Computed values

Crystal, Symmetry, System, Functional, Net spin on all the C atoms [electrons], Net spin on all the Mg atoms [electrons], Net spin on all the Si atoms [electrons]
4H-SiC, P6_3mc, "pair made of antisite C on the Si sublattice and a Mg atom occupying a Si lattice site, 4H, charge state +1, S = 3/2, hexagonal and quasi-cubic Si sites, approximately Cs symmetry", r²SCAN on HSE06 geometries, 2.82, 0.09, 0.09